Simulation summary

Q: What does r2SCAN+rVV10 with HSE06 band edges give for a film of rutile-type RuO₂(110) on cubic CaO(100), fit 2 (remark: this method failed a lab check: a barrier's change between two metals on one substrate)?
A: The Schottky barrier height for electrons is 4.40 eV and the Schottky barrier height for holes is 0.911 eV.